We ran HISS+SOC on Y<sub>3</sub>LaCa<sub>3</sub>O<sub>9</sub> (R3, No. 146) and found that its computed E<sub>gap</sub> is 6.27 eV. We ran r²SCAN0 on CdCaBaS<sub>3</sub> (Cmcm, No. 63) and found that its computed E<sub>gap</sub> is 4.21 eV. When Nb<sub>2</sub>N (diniobium nitride) (R-3m, No. 166) (P = 8 GPa) is calculated with r²SCAN+SOC, the computed E<sub>gap</sub> is 0.00 eV. Experimentally, Nb2N (hexagonal, P63/mmc) at ambient pressure has a band gap of 0 eV (a metal, no gap). When Ni<sub>3</sub>Ba (R-3m, No. 166) (+1% uniaxial strain parallel to [0001]) is calculated with HSE06, the computed E<sub>gap</sub> is 0.00 eV.